Calculated properties

Formula; Symmetry; Method; Result
Ba4TiSb4; P-43n; HSE; "calculated minimum direct energy gap 1.45 eV; bandgap calculated with spin–orbit coupling (SOC) 1.30 eV"
Ca16AlGe15O48; P-1; r2SCANh; "density ρ 5.11 g/cm3; formation energy ΔEcp relative to the most competing phases 84 meV per atom"